DFT results

HISS run on interstitial H near the interface between nitrided SiO2 and the polar faces of 4H-SiC, 1.2 Å into the amorphous SiO2 from interface 2, the C face, (000-1), of 4H-SiC against nitrided SiO2, bonded to 1 N at charge +1, bonded to 1 O at charge -1 (remark: one site in one model; a metastable level in HSE06; the H stays a proton, with its electrons on the stack's own atoms; the same calculation in HSE06 missed its lab check) finished: 0/-1 CTL referenced to the 4H-SiC VBM = 2.28 eV